We ran DFT-r2SCAN on PrZn5 (space group P6/mmm, no. 191) and found that its stiffness matrix element C11 is 123 GPa, its stiffness matrix element C12 is 72.5 GPa, its stiffness matrix element C13 is 53.6 GPa, its stiffness matrix element C33 is 169 GPa and its stiffness matrix element C44 is 64.3 GPa. When La3RhAl (space group C2/m) is calculated with DFT-r2SCAN, the stiffness matrix element C46 is 6.9 GPa. When MgZnTe2 (space group R3m) is calculated with r2SCAN+rVV10, the stiffness matrix element C11 is 71.4 GPa, the stiffness matrix element C12 is 31.3 GPa, the stiffness matrix element C13 is 28.0 GPa, the stiffness matrix element C33 is 80.2 GPa, the stiffness matrix element C44 is 14.3 GPa and the stiffness matrix element C14 is -5.7 GPa. When Hf2PTe (space group P63/mmc, no. 194) is calculated with DFT-r2SCAN, the stiffness matrix element C11 is 176 GPa, the stiffness matrix element C12 is 74.4 GPa, the stiffness matrix element C13 is 81.1 GPa, the stiffness matrix element C33 is 194 GPa and the stiffness matrix element C44 is 84.7 GPa. When C4H10N4O6 (space group P21/c, no. 14) is calculated with r2SCAN+rVV10, the stiffness matrix element C44 is 4.5 GPa, the stiffness matrix element C55 is 19.5 GPa, the stiffness matrix element C66 is 10.5 GPa, the stiffness matrix element C15 is 18.1 GPa, the stiffness matrix element C25 is 12.3 GPa and the stiffness matrix element C35 is 4.7 GPa. We ran DFT-r2SCAN on Ru2O5 (space group C2/m) and found that its stiffness matrix element C11 is 163 GPa, its stiffness matrix element C12 is 57.9 GPa, its stiffness matrix element C13 is 134 GPa, its stiffness matrix element C22 is 404 GPa, its stiffness matrix element C23 is 88.2 GPa and its stiffness matrix element C33 is 289 GPa. We ran DFT-r2SCAN on Ge3Rh4Si (space group Pm, no. 6) and found that its stiffness matrix element C44 is 92.1 GPa, its stiffness matrix element C55 is 92.7 GPa, its stiffness matrix element C66 is 94.8 GPa, its stiffness matrix element C15 is 4.0 GPa, its stiffness matrix element C25 is -0.4 GPa and its stiffness matrix element C35 is -2.9 GPa. We ran DFT-r2SCAN on Ag4Y3Zn2 (space group Amm2, no. 38) and found that its stiffness matrix element C44 is 25.0 GPa, its stiffness matrix element C55 is 33.3 GPa and its stiffness matrix element C66 is 30.7 GPa. We ran DFT-r2SCAN on Hf2N2O (space group P1, no. 1) and found that its stiffness matrix element C11 is 373 GPa, its stiffness matrix element C12 is 148 GPa, its stiffness matrix element C13 is 152 GPa, its stiffness matrix element C22 is 372 GPa, its stiffness matrix element C23 is 156 GPa and its stiffness matrix element C33 is 375 GPa. When C15H17N3O (space group P-1, no. 2) is calculated with r2SCAN+rVV10, the stiffness matrix element C11 is 19.3 GPa, the stiffness matrix element C12 is 9.7 GPa, the stiffness matrix element C13 is 12.4 GPa, the stiffness matrix element C22 is 19.1 GPa, the stiffness matrix element C23 is 10.2 GPa and the stiffness matrix element C33 is 17.3 GPa. We ran r2SCAN+U+rVV10 on C10H20MnO12 (space group P-1, no. 2) and found that its stiffness matrix element C44 is 14.6 GPa, its stiffness matrix element C55 is 23.9 GPa, its stiffness matrix element C66 is 17.6 GPa, its stiffness matrix element C14 is -5.0 GPa, its stiffness matrix element C15 is 13.8 GPa and its stiffness matrix element C16 is -13.2 GPa. We ran DFT-r2SCAN on B4CaS7 (space group Pmn21, no. 31) and found that its stiffness matrix element C11 is 114 GPa, its stiffness matrix element C12 is 26.0 GPa, its stiffness matrix element C13 is 24.4 GPa, its stiffness matrix element C22 is 147 GPa, its stiffness matrix element C23 is 11.0 GPa and its stiffness matrix element C33 is 153 GPa. When AuRh2Y2 (space group P4/mbm, no. 127) is calculated with DFT-r2SCAN, the stiffness matrix element C11 is 156 GPa, the stiffness matrix element C12 is 111 GPa, the stiffness matrix element C13 is 96.9 GPa, the stiffness matrix element C33 is 141 GPa, the stiffness matrix element C44 is 39.0 GPa and the stiffness matrix element C66 is 35.8 GPa. We ran DFT-r2SCAN on TiCu6Zn (space group C2/m) and found that its stiffness matrix element C44 is 96.3 GPa, its stiffness matrix element C55 is 49.5 GPa, its stiffness matrix element C66 is 83.4 GPa, its stiffness matrix element C15 is -32.6 GPa, its stiffness matrix element C25 is -1.7 GPa and its stiffness matrix element C35 is 33.3 GPa. When CeRhSb (space group Pnma, no. 62) is calculated with DFT-r2SCAN, the stiffness matrix element C11 is 131 GPa, the stiffness matrix element C12 is 60.2 GPa, the stiffness matrix element C13 is 62.8 GPa, the stiffness matrix element C22 is 161 GPa, the stiffness matrix element C23 is 109 GPa and the stiffness matrix element C33 is 157 GPa. When AgF11Ir2 (space group I4/mcm, no. 140) is calculated with DFT-r2SCAN, the stiffness matrix element C11 is 61.6 GPa, the stiffness matrix element C12 is 33.8 GPa, the stiffness matrix element C13 is 16.7 GPa, the stiffness matrix element C33 is 45.9 GPa, the stiffness matrix element C44 is 4.3 GPa and the stiffness matrix element C66 is 24.2 GPa. We ran DFT-r2SCAN on Ir4Nb5Ru (space group P4/mmm, no. 123) and found that its stiffness matrix element C11 is 391 GPa, its stiffness matrix element C12 is 163 GPa, its stiffness matrix element C13 is 226 GPa, its stiffness matrix element C33 is 408 GPa, its stiffness matrix element C44 is 112 GPa and its stiffness matrix element C66 is 46.4 GPa. We ran r2SCAN+rVV10 on AsBi2SbY4 (space group P2/m, no. 10) and found that its stiffness matrix element C46 is 18.9 GPa. We ran DFT-r2SCAN on CdCu2S2Se2Si (space group Fmm2, no. 42) and found that its stiffness matrix element C11 is 118 GPa, its stiffness matrix element C12 is 42.0 GPa, its stiffness matrix element C13 is 62.4 GPa, its stiffness matrix element C22 is 130 GPa, its stiffness matrix element C23 is 58.2 GPa and its stiffness matrix element C33 is 91.1 GPa. We ran DFT-r2SCAN on Ag2InMnS4 (space group I-4, no. 82) and found that its stiffness matrix element C11 is 69.5 GPa, its stiffness matrix element C12 is 59.0 GPa, its stiffness matrix element C13 is 56.5 GPa, its stiffness matrix element C33 is 66.5 GPa, its stiffness matrix element C44 is 16.4 GPa and its stiffness matrix element C66 is 20.0 GPa. We ran DFT-r2SCAN on Pd2Pt2In (space group C2/c) and found that its stiffness matrix element C46 is 4.5 GPa. We ran DFT-r2SCAN on LaYIn2 (space group Fm-3m) and found that its stiffness matrix element C11 is 69.1 GPa, its stiffness matrix element C12 is 49.8 GPa and its stiffness matrix element C44 is 46.5 GPa. We ran DFT-r2SCAN on α-potassium octahydridotriborate and found that its stiffness matrix element C44 is 6.0 GPa, its stiffness matrix element C55 is 8.5 GPa, its stiffness matrix element C66 is 6.3 GPa, its stiffness matrix element C15 is -1.7 GPa, its stiffness matrix element C25 is 0.1 GPa and its stiffness matrix element C35 is -6.8 GPa. We ran r2SCAN+rVV10 on C14H32Br6P2Se (space group P-1, no. 2) and found that its stiffness matrix element C44 is 5.7 GPa, its stiffness matrix element C55 is 5.0 GPa, its stiffness matrix element C66 is 5.0 GPa, its stiffness matrix element C14 is 0.1 GPa, its stiffness matrix element C15 is 0.3 GPa and its stiffness matrix element C16 is 4.0 GPa.